| Formula | Space group | System | Functional | Lattice thermal conductivity along c at 300 K by the Boltzmann equation in HSE06 [W/(m K)] |
|---|---|---|---|---|
| Cd2 Mg1 O3 | Cmc21 | temperature: 300 | HSE06 | 13.22 |
| Cd1 Hg2 S3 | Cc | temperature: 300 | HSE06 | 1.24 |